Computed values

Crystal & Symmetry & Theory & Volume [Å³/atom] \\
\hline
Pd8AsS2 & C2/m & r2SCAN & 15.2 \\
Pd4Pt3P2 & P-1 & r2SCAN & 15.5 \\
Na2Cu2ZrSe4 & C2/m & r2SCAN & 20.9 \\
LaAu4Ge2 & P42/mnm & r2SCAN & 20.0 \\